## AlN(10-10):OH,H (one OH per top Al, one H per top N) with 1.1 OH nm⁻² → Br, 0.93 nm² surface cell
HSE06//r²SCAN+rVV10 results
remark: the starting surface has a lower form
valence band maximum of the slab's upper half relative to vacuum: -7.88 eV
CBM of the slab's upper half vs. vacuum: -2.01 eV